DFT results

## rock-salt burnt lime in #225, -3.6% (110) biaxial strain, out-of-plane dimension fixed
GLLB-SC results
average electron effective mass: 0.61 mₑ
lab value: unstrained CaO (phase not stated): electron mass 0.68 m_e (700 to 800 K, polaron, Hall mobility)